We ran DFT (r2SCAN) on the (11-20) surface plane of CoZn3 [P63/mmc, No. 194] and found that its surface formation energy is 1.25 J/m2.
We ran diffusion Monte Carlo on cohesion (with LDA's fixed nodes, against r²SCAN) on BaZnF4 [Cmc21, No. 36] and found that its DMC correction to the cohesive energy is -0.06 eV/atom.